- ζ′-Au₅Sn: TASK density of electronic states g(E) within roughly 0.4 eV on either side of the Fermi level 0.253 states/eV per atom
- AlB2-type B₂Ti [P6/mmm, #191], substitutional Ga on the Ti site (Ga_Ti), site fraction 1/8: LDA density of electronic states g(E) within roughly 0.4 eV on either side of the Fermi level 0.148 states/eV per atom